ordered AlAs0.75P0.25 [P-43m, cubic] by PBEsol → harmonic mean of the directional hole effective masses 0.254 m_e, GH 41.13 GPa, VRH Young's modulus 104.5 GPa, max. Γ phonon freq. (computed cell) 395.7 cm⁻¹, energy of mixing ΔE_mix (reference states: AlAs and AlP, both in space group F-43m) 5.167 meV per atom, polycrystalline Poisson's ratio ν (Hill average) 0.271